Computed values

compound	space group	method	theoretical energy gap [eV]
MnONH	R3m	HSE06	3.25